Calculated properties

At the r2SCAN ΔSCF on r2SCAN+rVV10 geometries level, a surface Hf atom (bonded to 3 O and 2 F, and to F of the adsorbate; 3.4 Å below the adsorbate-free surface's top heavy atom) beside reacted NF3 (split into NO (with O from the slab, with no bond to the surface) and 3 × F (on Hf)) on amorphous HfO2 with a surface fluorine density of 6.7 nm⁻² (surface coverage 0.84 nm⁻²) (remark: its lab check passed, but had no case like this; one small patch, and a learned potential made the glass; the surface is metastable, as it has a lower form; its calibration, in a metal, may not carry over; other products may be lower; less sure for a transition metal in a compound) shows a Hf 4f7/2 binding energy (referenced to the vacuum level of the adsorbate-free surface, calibrated to one measured line) of 23.04 eV.